{"compound": "PbInI2Cl", "space_group": "Cmcm", "method": "HSE", "calculated band gap [eV]": 2.74}
{"compound": "Li3BiO4", "space_group": "P4_2/mnm", "method": "HSE", "calculated band gap [eV]": 2.69}
{"compound": "Zn3Fe4Mo6O24", "space_group": "P-1", "method": "HSE", "calculated band gap [eV]": 1.59}
{"compound": "Gd3Bi5O12", "space_group": "I-43m", "method": "HSE", "calculated band gap [eV]": 3.86}
{"compound": "CsNaSe", "space_group": "P4/nmm", "method": "HSE", "calculated band gap [eV]": 3.10}
{"compound": "Ca3As2", "space_group": "P-3m1", "method": "HSE", "calculated band gap [eV]": 1.80}
{"compound": "Nb2RhIr9", "space_group": "P4/mmm", "method": "HSE", "calculated band gap [eV]": 0.00}
{"compound": "Sr2NiZnGa2", "space_group": "Ibam", "method": "r²SCAN", "calculated band gap [eV]": 0.00}